Simulation summary

a 4-layer stack of MoS2 in AbA BcB AbA BaB stacking, sites lettered from the bottom, anions in capitals / r2SCAN+rVV10 (remark: not checked against measurements) / interlayer E_bind (per interface) 22.12 meV/Å^2 / Δφ (electrostatic potential in vacuum, above minus below) 0.9 mV / vertical electric polarisation P_2D (upwards taken as positive) 0.008 pC/m